Relaxed structures from a DFT study of these cases:
- Mo(CO)6 adsorbed on a full inhibitor layer of 1,2,4-triazole (bound by triazole → C2H2N3* + ½ H2; 5.6 per nm²) on bare TiN(100)
- the reaction [C2H2N3]* + Mo(CO)6 → [C2H2N3]Mo(CO)5* + CO at a full inhibitor layer of 1,2,4-triazole (bound by triazole → C2H2N3* + ½ H2; 5.6 per nm²) on bare TiN(100)
- the reaction Mo(CO)6 → Mo(CO)5* + CO* at a full inhibitor layer of 1,2,4-triazole (bound by triazole → C2H2N3* + ½ H2; 5.6 per nm²) on bare TiN(100)
- Mo(CO)6 adsorbed on a full inhibitor layer of 1,2,4-triazole (bound by triazole → C2H2N3* + ½ H2; 5.6 per nm²), less one molecule per cell, on bare TiN(100)
- the reaction [C2H2N3]* + Mo(CO)6 → [C2H2N3]Mo(CO)5* + CO at a full inhibitor layer of 1,2,4-triazole (bound by triazole → C2H2N3* + ½ H2; 5.6 per nm²), less one molecule per cell, on bare TiN(100)
- the reaction Mo(CO)6 → Mo(CO)5* + CO* at a full inhibitor layer of 1,2,4-triazole (bound by triazole → C2H2N3* + ½ H2; 5.6 per nm²), less one molecule per cell, on bare TiN(100)

They can include metastable forms and reference structures, such as a clean host or a free molecule. Learned potentials proposed many of the starting structures, and made any amorphous part.

A slab (C24H18MoN107O6Ti80), relaxed in r2SCAN+rVV10 with the first 80 atoms held:
236
Lattice="13.3585 0 0 0 13.3585 0 0 0 30" pbc="T T F"
N 0 0 6
N 6.679 0 6
Ti 4.676 0.668 6
Ti 11.355 0.668 6
N 2.672 1.336 6
N 9.351 1.336 6
Ti 0.668 2.004 6
Ti 7.347 2.004 6
N 5.343 2.672 6
N 12.023 2.672 6
Ti 3.34 3.34 6
Ti 10.019 3.34 6
N 1.336 4.008 6
N 8.015 4.008 6
Ti 6.011 4.676 6
Ti 12.691 4.676 6
N 4.008 5.343 6
N 10.687 5.343 6
Ti 2.004 6.011 6
Ti 8.683 6.011 6
N 0 6.679 6
N 6.679 6.679 6
Ti 4.676 7.347 6
Ti 11.355 7.347 6
N 2.672 8.015 6
N 9.351 8.015 6
Ti 0.668 8.683 6
Ti 7.347 8.683 6
N 5.343 9.351 6
N 12.023 9.351 6
Ti 3.34 10.019 6
Ti 10.019 10.019 6
N 1.336 10.687 6
N 8.015 10.687 6
Ti 6.011 11.355 6
Ti 12.691 11.355 6
N 4.008 12.023 6
N 10.687 12.023 6
Ti 2.004 12.691 6
Ti 8.683 12.691 6
Ti 0 0 8.112
Ti 6.679 0 8.112
N 4.676 0.668 8.112
N 11.355 0.668 8.112
Ti 2.672 1.336 8.112
Ti 9.351 1.336 8.112
N 0.668 2.004 8.112
N 7.347 2.004 8.112
Ti 5.343 2.672 8.112
Ti 12.023 2.672 8.112
N 3.34 3.34 8.112
N 10.019 3.34 8.112
Ti 1.336 4.008 8.112
Ti 8.015 4.008 8.112
N 6.011 4.676 8.112
N 12.691 4.676 8.112
Ti 4.008 5.343 8.112
Ti 10.687 5.343 8.112
N 2.004 6.011 8.112
N 8.683 6.011 8.112
Ti 0 6.679 8.112
Ti 6.679 6.679 8.112
N 4.676 7.347 8.112
N 11.355 7.347 8.112
Ti 2.672 8.015 8.112
Ti 9.351 8.015 8.112
N 0.668 8.683 8.112
N 7.347 8.683 8.112
Ti 5.343 9.351 8.112
Ti 12.023 9.351 8.112
N 3.34 10.019 8.112
N 10.019 10.019 8.112
Ti 1.336 10.687 8.112
Ti 8.015 10.687 8.112
N 6.011 11.355 8.112
N 12.691 11.355 8.112
Ti 4.008 12.023 8.112
Ti 10.687 12.023 8.112
N 2.004 12.691 8.112
N 8.683 12.691 8.112
N 0.005 0.005 10.25
Ti 4.669 0.672 10.235
Ti 11.35 0.671 10.217
Ti 0.675 2.011 10.222
Ti 7.357 1.99 10.235
Ti 3.36 3.349 10.223
Ti 6.028 4.675 10.221
Ti 12.686 4.669 10.239
N 4.009 5.348 10.245
Ti 1.99 5.997 10.236
Ti 4.685 7.334 10.202
N 2.665 8.019 10.238
Ti 0.641 8.683 10.222
Ti 7.355 8.669 10.224
N 5.334 9.353 10.247
Ti 10.029 10.017 10.233
Ti 3.317 10.052 10.241
Ti 6.011 11.358 10.224
Ti 12.697 11.367 10.23
Ti 8.669 12.679 10.225
N 2.676 1.342 10.262
N 9.351 1.332 10.259
N 5.355 2.67 10.253
N 12.021 2.672 10.258
Ti 10.022 3.344 10.259
N 1.343 4.008 10.252
N 8.026 4.002 10.266
N 10.689 5.343 10.282
Ti 8.692 6.007 10.267
N 6.687 6.674 10.251
N 13.351 6.675 10.258
Ti 11.347 7.346 10.254
N 9.352 8.012 10.269
N 12.02 9.356 10.261
N 1.328 10.692 10.262
N 8.014 10.675 10.252
N 4.005 12.031 10.258
N 10.682 12.023 10.25
Ti 2.007 12.696 10.25
N 6.672 13.355 10.258
N 11.344 0.665 12.198
N 0.686 2.008 12.205
N 6.019 4.677 12.204
N 4.648 7.391 12.232
Ti 2.661 8.017 12.223
N 4.664 0.725 12.279
N 7.369 1.944 12.281
N 3.401 3.376 12.27
N 12.719 4.627 12.288
N 11.337 7.395 12.309
N 0.673 8.642 12.268
N 7.301 8.652 12.264
Ti 5.311 9.353 12.262
N 10.052 10.048 12.297
N 6.021 11.309 12.276
N 12.673 11.405 12.288
N 8.627 12.648 12.271
Ti 0.015 0.004 12.375
Ti 9.347 1.319 12.387
Ti 2.679 1.369 12.392
Ti 5.371 2.687 12.378
Ti 12.031 2.652 12.392
N 10.031 3.322 12.44
Ti 1.357 4.016 12.373
Ti 8.037 4.003 12.388
Ti 10.697 5.341 12.413
Ti 4.006 5.365 12.358
N 2.009 6.019 12.408
N 8.681 6.013 12.447
Ti 0.003 6.674 12.373
Ti 6.673 6.673 12.371
Ti 9.348 8.017 12.395
Ti 12.028 9.379 12.382
N 3.325 10.016 12.396
Ti 1.335 10.689 12.382
Ti 8.008 10.658 12.366
Ti 3.99 12.028 12.37
Ti 10.672 12.033 12.37
N 2.002 12.707 12.43
Ti 6.669 13.323 12.377
N 9.649 0.562 14.4
N 13.012 0.673 14.359
N 12.407 1.909 14.386
N 2.363 2.142 14.426
N 6.098 3.04 14.41
N 1.736 3.367 14.379
N 7.346 3.619 14.386
N 4.663 5.794 14.361
N 12.7 6.326 14.406
N 5.92 6.355 14.368
N 8.973 8.739 14.428
N 12.74 9.755 14.437
N 8.3 9.94 14.4
N 0.667 10.246 14.402
N 4.673 12.414 14.361
N 10.271 12.692 14.381
N 5.936 12.956 14.433
N 11.47 5.711 14.457
O 5.039 9.341 15.018
C 13.119 0.298 15.635
C 4.311 5.697 15.643
C 10.277 12.275 15.649
C 4.209 12.411 15.602
C 9.342 0.776 15.681
C 2.535 1.894 15.728
C 12.209 2.171 15.68
C 5.818 2.863 15.704
C 1.582 3.741 15.65
C 7.705 3.735 15.663
C 6.219 6.538 15.651
C 13.047 6.552 15.674
C 9.094 8.437 15.722
C 12.51 9.466 15.72
C 1.106 10.178 15.659
C 8.066 10.25 15.674
C 6.122 13.222 15.729
C 11.191 5.615 15.758
H 3.213 12.073 15.835
H 1.088 4.658 15.929
H 0.612 7.039 15.95
H 2.114 10.449 15.931
H 10.715 11.336 15.946
H 0.192 12.71 15.927
H 8.85 1.676 16.016
H 4.888 2.439 16.046
H 11.761 3.091 16.02
H 8.65 4.161 15.956
H 3.372 5.275 15.96
H 7.152 6.976 15.969
H 7.554 11.155 15.962
H 7.035 0.287 16.116
H 3.004 0.997 16.096
H 10.28 5.171 16.125
H 9.597 7.544 16.063
H 11.572 9.059 16.065
C 4.948 9.41 16.173
N 12.635 1.2 16.49
N 2.078 2.864 16.523
N 6.795 3.27 16.52
N 5.247 6.148 16.48
N 8.543 9.345 16.536
N 0.196 9.715 16.52
N 5.073 12.899 16.495
N 9.702 13.136 16.491
N 12.136 6.123 16.555
O 2.457 7.224 17.729
C 3.271 8.003 17.921
Mo 4.72 9.424 18.197
C 3.317 10.911 18.216
O 2.542 11.749 18.278
C 6.215 8.011 18.46
C 6.199 10.851 18.465
O 7.029 11.61 18.63
O 7.063 7.288 18.687
C 4.426 9.292 20.243
O 4.247 9.2 21.362

A slab (C24H18MoN107O6Ti80), relaxed in r2SCAN+rVV10 with the first 80 atoms held:
236
Lattice="13.3585 0 0 0 13.3585 0 0 0 30" pbc="T T F"
N 0 0 6
N 6.679 0 6
Ti 4.676 0.668 6
Ti 11.355 0.668 6
N 2.672 1.336 6
N 9.351 1.336 6
Ti 0.668 2.004 6
Ti 7.347 2.004 6
N 5.343 2.672 6
N 12.023 2.672 6
Ti 3.34 3.34 6
Ti 10.019 3.34 6
N 1.336 4.008 6
N 8.015 4.008 6
Ti 6.011 4.676 6
Ti 12.691 4.676 6
N 4.008 5.343 6
N 10.687 5.343 6
Ti 2.004 6.011 6
Ti 8.683 6.011 6
N 0 6.679 6
N 6.679 6.679 6
Ti 4.676 7.347 6
Ti 11.355 7.347 6
N 2.672 8.015 6
N 9.351 8.015 6
Ti 0.668 8.683 6
Ti 7.347 8.683 6
N 5.343 9.351 6
N 12.023 9.351 6
Ti 3.34 10.019 6
Ti 10.019 10.019 6
N 1.336 10.687 6
N 8.015 10.687 6
Ti 6.011 11.355 6
Ti 12.691 11.355 6
N 4.008 12.023 6
N 10.687 12.023 6
Ti 2.004 12.691 6
Ti 8.683 12.691 6
Ti 0 0 8.112
Ti 6.679 0 8.112
N 4.676 0.668 8.112
N 11.355 0.668 8.112
Ti 2.672 1.336 8.112
Ti 9.351 1.336 8.112
N 0.668 2.004 8.112
N 7.347 2.004 8.112
Ti 5.343 2.672 8.112
Ti 12.023 2.672 8.112
N 3.34 3.34 8.112
N 10.019 3.34 8.112
Ti 1.336 4.008 8.112
Ti 8.015 4.008 8.112
N 6.011 4.676 8.112
N 12.691 4.676 8.112
Ti 4.008 5.343 8.112
Ti 10.687 5.343 8.112
N 2.004 6.011 8.112
N 8.683 6.011 8.112
Ti 0 6.679 8.112
Ti 6.679 6.679 8.112
N 4.676 7.347 8.112
N 11.355 7.347 8.112
Ti 2.672 8.015 8.112
Ti 9.351 8.015 8.112
N 0.668 8.683 8.112
N 7.347 8.683 8.112
Ti 5.343 9.351 8.112
Ti 12.023 9.351 8.112
N 3.34 10.019 8.112
N 10.019 10.019 8.112
Ti 1.336 10.687 8.112
Ti 8.015 10.687 8.112
N 6.011 11.355 8.112
N 12.691 11.355 8.112
Ti 4.008 12.023 8.112
Ti 10.687 12.023 8.112
N 2.004 12.691 8.112
N 8.683 12.691 8.112
Ti 4.668 0.666 10.236
Ti 11.352 0.67 10.218
N 9.349 1.335 10.248
Ti 0.676 2.011 10.224
Ti 7.352 1.993 10.234
Ti 3.361 3.35 10.224
Ti 6.027 4.677 10.221
Ti 12.69 4.67 10.241
N 4.008 5.345 10.248
Ti 1.99 5.994 10.24
Ti 4.68 7.325 10.192
N 2.663 8.019 10.238
Ti 0.642 8.684 10.225
Ti 7.364 8.666 10.214
N 5.334 9.353 10.229
Ti 10.03 10.019 10.235
Ti 3.309 10.056 10.242
Ti 6.016 11.368 10.214
Ti 12.699 11.368 10.238
Ti 8.667 12.679 10.228
N 0.005 0.005 10.254
N 6.672 0 10.256
N 2.677 1.339 10.255
N 5.354 2.67 10.259
N 12.021 2.673 10.253
Ti 10.021 3.348 10.256
N 1.345 4.006 10.263
N 8.024 4.004 10.265
N 10.691 5.343 10.285
Ti 8.693 6.006 10.264
N 6.687 6.675 10.253
N 13.353 6.675 10.259
Ti 11.347 7.345 10.253
N 9.354 8.012 10.266
N 12.02 9.356 10.259
N 1.325 10.692 10.27
N 8.016 10.676 10.252
N 4.005 12.028 10.265
N 10.681 12.023 10.256
Ti 2.005 12.691 10.253
N 11.34 0.663 12.204
N 0.686 2.006 12.205
N 6.014 4.69 12.215
N 4.645 7.397 12.216
Ti 2.663 8.021 12.224
Ti 5.323 9.35 12.202
N 4.661 0.709 12.293
Ti 9.341 1.325 12.349
N 7.364 1.954 12.288
N 3.404 3.376 12.267
N 12.723 4.626 12.291
N 11.336 7.393 12.308
N 0.676 8.646 12.279
N 7.295 8.654 12.255
N 10.048 10.047 12.301
N 6.029 11.306 12.263
N 12.668 11.409 12.289
N 8.63 12.651 12.278
Ti 0.007 0.014 12.381
Ti 2.692 1.344 12.375
Ti 5.378 2.686 12.388
Ti 12.024 2.662 12.376
N 10.029 3.329 12.433
Ti 1.364 3.998 12.393
Ti 8.036 4.01 12.389
Ti 10.702 5.344 12.42
Ti 4.012 5.357 12.364
N 2.013 6.014 12.411
N 8.679 6.015 12.444
Ti 0.01 6.67 12.375
Ti 6.669 6.672 12.375
Ti 9.343 8.017 12.389
Ti 12.024 9.368 12.377
N 3.334 10.009 12.412
Ti 1.325 10.693 12.401
Ti 8.009 10.663 12.367
Ti 3.998 12.008 12.388
Ti 10.666 12.037 12.368
N 2.001 12.701 12.433
Ti 6.655 13.336 12.375
N 9.617 0.622 14.375
N 12.997 0.725 14.378
N 12.383 1.957 14.364
N 2.428 2.057 14.376
N 6.106 3.065 14.427
N 1.79 3.276 14.417
N 7.328 3.698 14.384
N 4.637 5.843 14.371
N 12.721 6.339 14.4
N 5.856 6.481 14.394
N 8.952 8.714 14.412
N 12.694 9.734 14.411
N 8.284 9.918 14.416
N 0.591 10.299 14.441
N 4.757 12.259 14.407
N 10.224 12.747 14.444
N 5.923 12.991 14.424
N 11.499 5.709 14.472
C 4.043 6.172 15.523
C 9.323 0.964 15.615
C 2.66 1.73 15.649
C 12.179 2.268 15.643
C 7.589 4.056 15.641
C 5.886 7.141 15.557
C 13.104 0.4 15.667
C 5.747 3.088 15.715
C 1.685 3.571 15.715
C 13.077 6.592 15.661
C 9.09 8.379 15.695
C 12.342 9.573 15.688
C 8.068 10.197 15.704
C 0.883 10.42 15.738
C 4.49 11.99 15.687
C 10.244 12.431 15.734
C 6.226 13.135 15.716
C 11.237 5.627 15.78
H 3.071 5.79 15.794
H 3.159 0.814 15.931
H 8.844 1.896 15.876
H 8.481 4.598 15.912
H 0.635 7.107 15.913
H 6.732 7.732 15.874
H 11.726 3.197 15.952
H 9.587 7.472 16.007
H 11.4 9.135 15.98
H 7.542 11.082 16.03
H 3.649 11.387 15.987
H 0.182 12.828 16
H 7.085 0.332 16.052
H 4.821 2.669 16.074
H 1.174 4.451 16.077
H 1.812 10.838 16.089
H 10.674 11.522 16.123
H 10.354 5.15 16.175
N 4.781 6.974 16.292
N 9.687 0.026 16.505
N 12.607 1.329 16.488
N 2.224 2.646 16.515
N 6.646 3.685 16.507
N 8.559 9.272 16.536
N 5.369 12.521 16.539
N 12.183 6.164 16.556
N 13.273 9.99 16.551
O 10.206 3.387 18.145
C 10.014 2.279 18.394
C 0.051 3.483 18.625
C 7.6 0.868 18.735
Mo 9.578 0.333 18.755
O 6.507 1.195 18.811
C 11.566 13.167 18.944
O 12.65 12.856 19.118
C 9.054 11.736 19.163
O 8.748 10.686 19.487
O 13.337 2.874 19.57
C 9.558 0.683 20.713
O 9.554 0.896 21.84

A slab (C23H18MoN107O5Ti80), relaxed in r2SCAN+rVV10 with the first 80 atoms held:
234
Lattice="13.3585 0 0 0 13.3585 0 0 0 30" pbc="T T F"
N 0 0 6
N 6.679 0 6
Ti 4.676 0.668 6
Ti 11.355 0.668 6
N 2.672 1.336 6
N 9.351 1.336 6
Ti 0.668 2.004 6
Ti 7.347 2.004 6
N 5.343 2.672 6
N 12.023 2.672 6
Ti 3.34 3.34 6
Ti 10.019 3.34 6
N 1.336 4.008 6
N 8.015 4.008 6
Ti 6.011 4.676 6
Ti 12.691 4.676 6
N 4.008 5.343 6
N 10.687 5.343 6
Ti 2.004 6.011 6
Ti 8.683 6.011 6
N 0 6.679 6
N 6.679 6.679 6
Ti 4.676 7.347 6
Ti 11.355 7.347 6
N 2.672 8.015 6
N 9.351 8.015 6
Ti 0.668 8.683 6
Ti 7.347 8.683 6
N 5.343 9.351 6
N 12.023 9.351 6
Ti 3.34 10.019 6
Ti 10.019 10.019 6
N 1.336 10.687 6
N 8.015 10.687 6
Ti 6.011 11.355 6
Ti 12.691 11.355 6
N 4.008 12.023 6
N 10.687 12.023 6
Ti 2.004 12.691 6
Ti 8.683 12.691 6
Ti 0 0 8.112
Ti 6.679 0 8.112
N 4.676 0.668 8.112
N 11.355 0.668 8.112
Ti 2.672 1.336 8.112
Ti 9.351 1.336 8.112
N 0.668 2.004 8.112
N 7.347 2.004 8.112
Ti 5.343 2.672 8.112
Ti 12.023 2.672 8.112
N 3.34 3.34 8.112
N 10.019 3.34 8.112
Ti 1.336 4.008 8.112
Ti 8.015 4.008 8.112
N 6.011 4.676 8.112
N 12.691 4.676 8.112
Ti 4.008 5.343 8.112
Ti 10.687 5.343 8.112
N 2.004 6.011 8.112
N 8.683 6.011 8.112
Ti 0 6.679 8.112
Ti 6.679 6.679 8.112
N 4.676 7.347 8.112
N 11.355 7.347 8.112
Ti 2.672 8.015 8.112
Ti 9.351 8.015 8.112
N 0.668 8.683 8.112
N 7.347 8.683 8.112
Ti 5.343 9.351 8.112
Ti 12.023 9.351 8.112
N 3.34 10.019 8.112
N 10.019 10.019 8.112
Ti 1.336 10.687 8.112
Ti 8.015 10.687 8.112
N 6.011 11.355 8.112
N 12.691 11.355 8.112
Ti 4.008 12.023 8.112
Ti 10.687 12.023 8.112
N 2.004 12.691 8.112
N 8.683 12.691 8.112
Ti 4.668 0.666 10.236
Ti 11.352 0.67 10.218
N 9.349 1.335 10.248
Ti 0.676 2.011 10.224
Ti 7.352 1.993 10.234
Ti 3.361 3.349 10.224
Ti 6.027 4.676 10.221
Ti 12.69 4.67 10.241
N 4.008 5.345 10.248
Ti 1.99 5.994 10.239
Ti 4.681 7.325 10.192
N 2.663 8.019 10.238
Ti 0.642 8.684 10.225
Ti 7.364 8.666 10.214
N 5.334 9.353 10.229
Ti 10.03 10.019 10.235
Ti 3.309 10.056 10.241
Ti 6.016 11.368 10.215
Ti 12.699 11.368 10.237
Ti 8.667 12.679 10.228
N 0.005 0.005 10.254
N 6.672 0 10.256
N 2.677 1.339 10.256
N 5.354 2.67 10.259
N 12.021 2.673 10.254
Ti 10.021 3.348 10.257
N 1.345 4.006 10.262
N 8.024 4.004 10.265
N 10.691 5.343 10.284
Ti 8.692 6.006 10.264
N 6.687 6.675 10.252
N 13.353 6.675 10.258
Ti 11.347 7.345 10.252
N 9.354 8.012 10.265
N 12.02 9.356 10.259
N 1.325 10.692 10.27
N 8.016 10.676 10.252
N 4.005 12.028 10.265
N 10.681 12.023 10.255
Ti 2.005 12.692 10.254
N 11.34 0.662 12.204
N 0.686 2.006 12.205
N 6.014 4.69 12.215
N 4.645 7.397 12.216
Ti 2.663 8.021 12.223
Ti 5.323 9.35 12.202
N 4.661 0.71 12.294
Ti 9.341 1.325 12.35
N 7.364 1.954 12.289
N 3.404 3.376 12.268
N 12.723 4.627 12.292
N 11.336 7.393 12.308
N 0.676 8.647 12.278
N 7.295 8.654 12.255
N 10.048 10.047 12.301
N 6.029 11.306 12.263
N 12.668 11.408 12.29
N 8.63 12.651 12.278
Ti 0.007 0.014 12.381
Ti 2.692 1.345 12.378
Ti 5.378 2.686 12.389
Ti 12.024 2.661 12.378
N 10.03 3.329 12.433
Ti 1.363 3.999 12.392
Ti 8.037 4.01 12.389
Ti 10.702 5.345 12.42
Ti 4.013 5.357 12.364
N 2.013 6.015 12.411
N 8.68 6.015 12.444
Ti 0.009 6.671 12.373
Ti 6.669 6.673 12.375
Ti 9.343 8.017 12.388
Ti 12.024 9.368 12.376
N 3.334 10.009 12.412
Ti 1.325 10.693 12.401
Ti 8.009 10.662 12.368
Ti 3.998 12.008 12.389
Ti 10.667 12.037 12.367
N 2.001 12.702 12.434
Ti 6.655 13.336 12.376
N 9.617 0.619 14.375
N 13 0.72 14.378
N 12.383 1.95 14.366
N 2.42 2.063 14.382
N 6.107 3.065 14.428
N 1.784 3.284 14.413
N 7.329 3.698 14.383
N 4.639 5.843 14.372
N 12.72 6.344 14.4
N 5.859 6.481 14.393
N 8.954 8.71 14.41
N 12.695 9.73 14.41
N 8.285 9.914 14.418
N 0.591 10.296 14.442
N 4.755 12.261 14.408
N 10.225 12.744 14.441
N 5.922 12.99 14.426
N 11.499 5.711 14.475
C 4.049 6.169 15.526
C 9.316 0.953 15.616
C 12.168 2.252 15.646
C 7.59 4.057 15.64
C 5.892 7.139 15.558
C 13.1 0.388 15.666
C 2.646 1.743 15.658
C 5.749 3.088 15.715
C 1.679 3.587 15.71
C 13.097 6.562 15.66
C 9.095 8.372 15.692
C 12.349 9.553 15.687
C 8.071 10.19 15.708
C 0.889 10.403 15.739
C 4.485 11.994 15.687
C 10.239 12.42 15.728
C 6.224 13.134 15.717
C 11.259 5.593 15.784
H 3.079 5.785 15.8
H 3.141 0.827 15.946
H 8.835 1.882 15.881
H 8.481 4.602 15.91
H 0.658 7.073 15.911
H 6.738 7.729 15.874
H 11.705 3.175 15.955
H 9.592 7.464 16
H 11.409 9.111 15.978
H 7.545 11.073 16.037
H 3.642 11.395 15.987
H 0.179 12.816 15.996
H 7.083 0.329 16.055
H 4.823 2.669 16.075
H 1.176 4.477 16.059
H 1.818 10.819 16.09
H 10.668 11.509 16.114
H 10.38 5.109 16.179
N 4.789 6.969 16.295
N 9.676 0.009 16.503
N 12.595 1.311 16.489
N 2.211 2.667 16.518
N 6.647 3.687 16.507
N 8.565 9.262 16.536
N 5.364 12.523 16.54
N 12.22 6.107 16.559
N 13.283 9.962 16.551
O 10.297 3.335 18.176
C 10.069 2.233 18.413
C 7.603 0.881 18.735
Mo 9.567 0.294 18.753
O 6.514 1.222 18.807
C 11.539 13.066 18.922
O 12.615 12.719 19.07
C 8.976 11.716 19.151
O 8.631 10.678 19.475
C 9.561 0.629 20.714
O 9.563 0.834 21.843
